{"formula": "clean (110) surface of tungsten", "case": "reaction SiH3(NiPr2) → SiH2(NiPr2)* + H* (SiH3(NiPr2) = (diisopropylamino)silane) at a full inhibitor layer of butanethiol (bound by BuSH → C4H9S* + ½ H2; 6.1 per nm²), 1.48 nm² cell, gas at 10 Pa", "xc": "transition-state theory on r²SCAN+rVV10", "remark": "not checked against measurements; from a constrained structure, not a true saddle; the final products' energy is unknown; with estimated vibrations", "log10 of the net rate per site in s⁻¹ at 150 °C, for this reaction in the absence of competing ones": -65.8, "log10 of the net rate per site in s⁻¹ at 250 °C, for this reaction in the absence of competing ones": -53.6, "log10 of the net rate per site in s⁻¹ at 350 °C, for this reaction in the absence of competing ones": -45.2}